ωB97M-V//ωB97X-D3(BJ) gives the gas-phase dissociative ionization e⁻ + HfCp2F → HfCp2 + F⁺ + 2 e⁻ (remark: not checked against measurements; a ground state's spin is unsure) an E_th (thermochemical, 0 K) of 24.32 eV.